At the DFT-r2SCAN level, monoclinic HfPdGe (P21/m) shows a mean Bader basin volume (Hf) of 14.1 Å³, a mean Bader basin volume (Pd) of 18.2 Å³ and a mean Bader basin volume (Ge) of 18.0 Å³.
According to DFT-r2SCAN, orthorhombic SrP5 (Pnma) has a mean Bader basin volume (Sr) of 19.3 Å³ and a mean Bader basin volume (P) of 22.1 Å³.
At the DFT-r2SCAN level, monoclinic BaAl2TeO6 (C2/c) shows a mean Bader basin volume (Ba) of 23.0 Å³, a mean Bader basin volume (Al) of 3.7 Å³, a mean Bader basin volume (Te) of 17.6 Å³ and a mean Bader basin volume (O) of 16.9 Å³.
At the r2SCAN+rVV10 level, tetragonal ReIn2H5 (I4mm) shows a mean Bader basin volume (Re) of 17.2 Å³, a mean Bader basin volume (In) of 25.2 Å³ and a mean Bader basin volume (H) of 7.9 Å³.
At the DFT-r2SCAN level, La2Co2Si (C2/c) shows a mean Bader basin volume (La) of 22.3 Å³, a mean Bader basin volume (Co) of 17.1 Å³ and a mean Bader basin volume (Si) of 19.4 Å³.
At the DFT-r2SCAN level, hexagonal ScCo6Si4 (P-6m2) shows a mean Bader basin volume (Sc) of 10.4 Å³, a mean Bader basin volume (Co) of 12.0 Å³ and a mean Bader basin volume (Si) of 11.6 Å³.
According to DFT-r2SCAN, BaCu2Se2 (I4/mmm) has a mean Bader basin volume (Ba) of 26.2 Å³, a mean Bader basin volume (Cu) of 13.8 Å³ and a mean Bader basin volume (Se) of 26.9 Å³.
At the DFT-r2SCAN level, Sr2Au4Ga3Bi (P-4m2) shows a mean Bader basin volume (Sr) of 19.5 Å³, a mean Bader basin volume (Au) of 27.7 Å³, a mean Bader basin volume (Ga) of 17.7 Å³ and a mean Bader basin volume (Bi) of 28.0 Å³.